Computed values

crystal, case, method, remark, result
the fcc Ir(001) / 6.8 N atoms per nm² / fcc Ir(001) junction, "listed from the bottom up, close-packed rows parallel", PBEsol + spin-orbit coupling + Landauer transport, the same calculation in r2SCAN missed its lab check on sharp joins of pure metals; an idealized interface, specific resistance 0.585 fΩ m²; mean electron reflection probability 53.1 %; Landauer conductance per area 0.9087 ×10¹⁵ S/m²
[110]-axis ATGB with a 34.3° tilt angle and (-6 6 5)/(1 -1 -3) boundary planes in CsCl-structure NiAl, -, LAK + Landauer transport, the same calculation in r2SCAN missed its lab check on pure metals' clean boundaries; a lower structure may exist, specific resistance 0.916 fΩ m²; mean electron reflection probability (incident from the (-6 6 5) grain) 50.2 %; mean electron reflection probability (incident from the (1 -1 -3) grain) 47.5 %; Landauer conductance per area 0.5335 ×10¹⁵ S/m²
the rock-salt TiN(001) / fcc Cu(111) junction, "listed from the bottom up, matched at 3:5 surface cells, strained by up to 1.7%, each crystal's close-packed rows turned from the last one's by 14°", LAK + Landauer transport, the same calculation in r2SCAN missed its lab check on sharp joins of pure metals; an idealized interface, specific resistance 1.51 fΩ m²; mean electron reflection probability (incident from the lower TiN) 63.0 %; mean electron reflection probability (incident from the upper Cu) 62.8 %; Landauer conductance per area 0.4163 ×10¹⁵ S/m²
the CsCl-type RuAl(110) / 7.9 N atoms per nm² / CsCl-type RuAl(110) junction, "listed from the bottom up, close-packed rows parallel", r²SCAN + Landauer transport, this method missed its lab check on sharp joins of pure metals; an idealized interface; it has moments that may be an artifact; a lower structure may exist, specific resistance 1.66 fΩ m²; mean electron reflection probability 69.2 %; Landauer conductance per area 0.4180 ×10¹⁵ S/m²
the hcp Ru(0001) / 6 atomic planes of O-terminated rutile RuO2(100) / hcp Ru(0001) junction, "listed from the bottom up, matched at 12:5:12 surface cells, strained by up to 3%, close-packed rows parallel", r²SCAN + Landauer transport, this method missed its lab check on sharp joins of pure metals; an idealized interface; a layer is distorted or partly rebuilt, specific resistance 1.81 fΩ m²; mean electron reflection probability 75.6 %; Landauer conductance per area 0.4174 ×10¹⁵ S/m²
asymmetric tilt boundary between (-6 6 5) and (1 -1 -3) planes of two fcc Cu grains rotated by 34.3° about [110], -, LAK + Landauer transport, the same calculation in r2SCAN missed its lab check; may depend on the cell's size, specific resistance 0.184 fΩ m²; mean electron reflection probability (incident from the (-6 6 5) grain) 16.2 %; mean electron reflection probability (incident from the (1 -1 -3) grain) 18.0 %; Landauer conductance per area 0.9302 ×10¹⁵ S/m²
C11b MoSi2(110)/Cl/C11b MoSi2(110) junction with 2.8 Cl atoms/nm², "written bottom/top, parallel close-packed rows", LAK + Landauer transport, "the same calculation in r2SCAN missed its lab check on sharp joins of pure metals; an idealized interface; sensitive to the cell, as the crystal has few channels", specific resistance 8.68 fΩ m²; mean electron reflection probability 47.5 %; Landauer conductance per area 0.05471 ×10¹⁵ S/m²
bcc Mo(110) / D019 Al3Y(0001) junction, "stack order bottom → top, 20:4 coincidence-lattice match, strained by at most 2.4%, twist angle 24° between consecutive crystals' close-packed rows", LAK + Landauer transport, the same calculation in r2SCAN missed its lab check on sharp joins of pure metals; an idealized interface, specific resistance 2.08 fΩ m²; mean electron reflection probability (incident from the lower Mo) 74.2 %; mean electron reflection probability (incident from the upper Al3Y) 46.9 %; Landauer conductance per area 0.2916 ×10¹⁵ S/m²
Σ31 (651)[-111] symmetric tilt grain boundary in bcc Mo, -, LAK + Landauer transport, the same calculation in r2SCAN missed its lab check, specific resistance 0.656 fΩ m²; mean electron reflection probability 42.5 %; Landauer conductance per area 0.6478 ×10¹⁵ S/m²
bcc W(110) / 1 atomic plane of bcc Mo(110) / bcc W(110) junction, "bottom-up, ≤ 0.4% lattice strain, aligned close-packed directions", PBEsol + spin-orbit coupling + Landauer transport, the same calculation in r2SCAN missed its lab check on sharp joins of pure metals; an idealized interface, specific resistance 0.157 fΩ m²; mean electron reflection probability 10.5 %; Landauer conductance per area 0.6666 ×10¹⁵ S/m²
Si-terminated fluorite CoSi2(111) / 7 atomic planes of N-terminated rock-salt TaN(111) / Si-terminated fluorite CoSi2(111) junction, "bottom-up layer order, 9:13:9 surface meshes in the common cell, largest strain 0.4%, in-plane misorientation of close-packed rows 14° between layers 1 and 2 and 14° between layers 2 and 3, crystal axes of the two leads aligned", LAK + Landauer transport, the same calculation in r2SCAN missed its lab check on sharp joins of pure metals; an idealized interface; may not be converged, specific resistance 9.58 fΩ m²; mean electron reflection probability 88.7 %; Landauer conductance per area 0.09256 ×10¹⁵ S/m²
fcc Ir(111) / ~15 Å melt-quenched TaN / fcc Ir(111) junction, "most stable of 3 small realizations, stack listed from the bottom, parallel close-packed rows, two leads twin-related", LAK + Landauer transport, the same calculation in r2SCAN missed its lab check on sharp joins of pure metals; a learned potential made the glass, specific resistance 7.18 fΩ m²; mean electron reflection probability 93.0 %; Landauer conductance per area 0.1296 ×10¹⁵ S/m²
(212) twin GB in NiSi (MnP prototype), -, r²SCAN + Landauer transport, this method missed its lab check on pure metals' clean boundaries, specific resistance 1.66 fΩ m²; mean electron reflection probability 50.9 %; Landauer conductance per area 0.3057 ×10¹⁵ S/m²
O at 7 atoms per nm² sandwiched between hcp Ru(0001) leads, "written bottom/top, parallel close-packed rows", r²SCAN + Landauer transport, this method missed its lab check on sharp joins of pure metals; an idealized interface; a lower structure may exist, specific resistance 0.438 fΩ m²; mean electron reflection probability 42.7 %; Landauer conductance per area 0.9730 ×10¹⁵ S/m²
junction of two C54 TiSi2(001) slabs with an interlayer of 3.4 chlorine atoms per nm², "layers listed bottom to top, close-packed rows aligned, a < b < c setting", LAK + Landauer transport, the same calculation in r2SCAN missed its lab check on sharp joins of pure metals; an idealized interface, specific resistance 2.02 fΩ m²; mean electron reflection probability 52.3 %; Landauer conductance per area 0.2589 ×10¹⁵ S/m²
7 atomic planes of Ti-terminated cubic (rock-salt) TiN(111) sandwiched between two bcc W(110) electrodes, "ordered bottom → top, 10:9:10 lateral supercell, strained ≤1.3%, close-packed directions in parallel", LAK + Landauer transport, the same calculation in r2SCAN missed its lab check on sharp joins of pure metals; an idealized interface, specific resistance 2.82 fΩ m²; mean electron reflection probability 66.7 %; Landauer conductance per area 0.2364 ×10¹⁵ S/m²
interface joining the (111) face of fcc copper to the (001) face of CrB-type HfAl, "stack order bottom → top, 19:6 coincidence-lattice match, strained by at most 1.7%, twist angle 10° between consecutive crystals' close-packed rows", PBEsol + Landauer transport, the same calculation in r2SCAN missed its lab check on sharp joins of pure metals; an idealized interface, specific resistance 2.30 fΩ m²; mean electron reflection probability (incident from the lower Cu) 77.1 %; mean electron reflection probability (incident from the upper HfAl) 40.1 %; Landauer conductance per area 0.2548 ×10¹⁵ S/m²
Σ17 (334)[1-10] symmetric tilt grain boundary in rock-salt TiN, -, LAK + Landauer transport, the same calculation in r2SCAN missed its lab check on pure metals' clean boundaries, specific resistance 0.946 fΩ m²; mean electron reflection probability 55.5 %; Landauer conductance per area 0.5862 ×10¹⁵ S/m²
Σ3 (11-1)/(-1-15)[1-10] asymmetric tilt grain boundary in rock-salt ZrN, -, r²SCAN + Landauer transport, this method missed its lab check on pure metals' clean boundaries; a lower structure may exist; may not be converged, specific resistance 1.90 fΩ m²; mean electron reflection probability (incident from the (11-1) grain) 69.3 %; mean electron reflection probability (incident from the (-1-15) grain) 66.9 %; Landauer conductance per area 0.3583 ×10¹⁵ S/m²
Σ3 (11-1)/(-1-15)[1-10] asymmetric tilt grain boundary in rock-salt TaC, -, r²SCAN + Landauer transport, this method missed its lab check on pure metals' clean boundaries; may not be converged, specific resistance 2.79 fΩ m²; mean electron reflection probability (incident from the (11-1) grain) 76.5 %; mean electron reflection probability (incident from the (-1-15) grain) 73.6 %; Landauer conductance per area 0.2687 ×10¹⁵ S/m²
Σ57 (445)[1-10] symmetric tilt grain boundary in CsCl-type IrAl, -, LAK + Landauer transport, the same calculation in r2SCAN missed its lab check on pure metals' clean boundaries; may not be converged, specific resistance 9.62 fΩ m²; mean electron reflection probability 73.1 %; Landauer conductance per area 0.07600 ×10¹⁵ S/m²
"the a fault with a vector of about [0.44 -0.38 0.5], which began as the Al-rich antiphase boundary on (2 1 0) with displacement vector 1/2[1 -1 1] in CsCl-type OsAl", -, r²SCAN + Landauer transport, this method missed its lab check on pure metals' clean boundaries; it slid to another displacement vector as it relaxed, specific resistance 2.07 fΩ m²; mean electron reflection probability 73.5 %; Landauer conductance per area 0.3557 ×10¹⁵ S/m²
"asymmetrical tilt grain boundary Σ3 (110)/(114), rotation axis [1-10], in fcc Al", -, LAK + Landauer transport, the same calculation in r2SCAN missed its lab check, specific resistance 0.255 fΩ m²; mean electron reflection probability (incident from the (110) grain) 23.9 %; mean electron reflection probability (incident from the (114) grain) 28.1 %; Landauer conductance per area 1.018 ×10¹⁵ S/m²
the Ta-terminated rock-salt TaN(111) / C54 TiSi2(001) junction, "listed from the bottom up, matched at 7:3 surface cells, strained by up to 0.3%, each crystal's close-packed rows turned from the last one's by 18°, with a the shortest axis and c the longest", LAK + Landauer transport, the same calculation in r2SCAN missed its lab check on sharp joins of pure metals; an idealized interface, specific resistance 2.48 fΩ m²; mean electron reflection probability (incident from the lower TaN) 83.9 %; mean electron reflection probability (incident from the upper TiSi2) 50.3 %; Landauer conductance per area 0.2708 ×10¹⁵ S/m²